DFT results

Compound	Case	Theory	Remark	Activation energy E_a (reference: reactants adsorbed separately) [eV]
reaction Co(tmeda)Cl2* + BH2* → Co(tmeda)Cl* + BH2Cl* on Co(0001)	tmeda: tetramethylethylenediamine	optB88-vdW//rev-vdW-DF2	the same calculation in rev-vdW-DF2 missed its lab check; a bond is so stretched that an adsorbate may be little more than its pieces; the barrier may be far too high, as the path may not begin at the reactant's lowest pose; the path's real top is probably higher; only an estimate, as no saddle converged; further bonds break past the saddle	1.68
reaction Hf(N(CH3)2)3(Cp)* + H* → Hf(N(CH3)2)3* + CpH* on Hf/N-terminated HfN(100)	-	rev-vdW-DF2	this method missed its lab check; the path may rise further; only an estimate, as no saddle converged	2.66
conversion of adsorbed CHCHCCHCHCHO and adsorbed oxygen into adsorbed CHCHCCHCHCO and adsorbed OH on Rh(100)	-	r2SCAN+rVV10//rev-vdW-DF2	the same calculation in rev-vdW-DF2 missed its lab check	1.30
the reaction cyclo[C(CH)CCCHCH(O)]* + O* → cyclo[C(CH)CCCCH(O)]* + OH* on Ir(100)	-	RPBE//rev-vdW-DF2	-	1.58
reaction SiN(CH3)2* + H* → HN(CH3)2* + Si* on Si-terminated ZrSi2(021) (axes c < a < b)	-	optB88-vdW//rev-vdW-DF2	the same calculation in rev-vdW-DF2 missed its lab check; the saddle is only one stage's, and another may be higher; DFT didn't follow the whole path	1.74
elementary step TiF4(ads) + SiI3(ads) → TiF3(ads) + SiFI3(ads) on Si/Ti-terminated C54 TiSi2(131) (a < b < c axis setting)	-	optB88-vdW//rev-vdW-DF2	the same calculation in rev-vdW-DF2 missed its lab check; only an estimate, as no saddle converged	1.48
the reaction Ru(cod)(CO)3* + O* → Ru(CO)3* + cyclo[CH(O)CH2CH2CHCHCH2CH2CH]* on Ru(0001) precovered with 7.5 O per nm²	1.59 nm² cell, cod: 1,5-cyclooctadiene	RPBE//rev-vdW-DF2	a ligand is bound by another atom than usual; the barrier may be far too high, as the path may not begin at the reactant's lowest pose; the path's real top is probably higher; only an estimate, as no saddle converged	3.11
reaction MoO2(acac)2* + O* → MoO2(acac)* + CH3C(O)2CHC(CH3)O* on Mo(321) precovered with 7.8 O per nm²	1.67 nm² cell, acac: acetylacetonate	RPBE//rev-vdW-DF2	the layer rearranges into a higher form than its reference, and a lower one may exist; only an estimate, as no saddle converged	3.31
reaction Zr(CH3O)(MeCp)2(CH3)* + H* → Zr(CH3O)(MeCp)2* + CH4* on Al-terminated D023-ZrAl3(110)	-	optB88-vdW//rev-vdW-DF2	the same calculation in rev-vdW-DF2 missed its lab check	0.71
the reaction Ti(CH3)2Cp2* + H* → Ti(CH3)2(Cp)* + CpH* on N/Ti-terminated TiN(100)	-	r2SCAN+rVV10//rev-vdW-DF2	the same calculation in rev-vdW-DF2 missed its lab check; only an estimate, as no saddle converged	1.60
I migration from CuI* onto adsorbed Al(N(CH3)2)2, leaving Al(N(CH3)2)2I* and Cu*, at the Al/Cu-terminated η2-CuAl(001) surface with axes b < c < a	-	r2SCAN+rVV10//rev-vdW-DF2	the same calculation in rev-vdW-DF2 missed its lab check	0.86
Pt(CH2CHCH2)* + H* → Pt* + CH3CHCH2* on Pt(111)	-	r2SCAN+rVV10//rev-vdW-DF2	the same calculation in rev-vdW-DF2 missed its lab check; the saddle is only one stage's, and another may be higher; DFT didn't follow the whole path	1.01
reaction Si2H6* + Cl* → SiH3SiH2* + HCl* on Si-terminated MnP-type RhSi(011) (axes b < a < c) precovered with 8.8 Cl per nm²	surface cell area 1.58 nm²	r2SCAN+rVV10//rev-vdW-DF2	the same calculation in rev-vdW-DF2 missed its lab check on clean surfaces' barriers; an adsorbed state may be short-lived; a lower minimum lies just before the saddle; DFT didn't follow the whole path	0.66
surface step NH3* + I* → NH2* + HI* on the Al/Cu-terminated (101) surface of θ-CuAl2	-	r2SCAN+rVV10//rev-vdW-DF2	the same calculation in rev-vdW-DF2 missed its lab check; only an estimate, as no saddle converged	1.73
elementary step NH3* + O* → NH2* + OH* on HfSi(210) with Si termination (b < c < a setting)	-	r2SCAN+rVV10//rev-vdW-DF2	the same calculation in rev-vdW-DF2 missed its lab check	1.53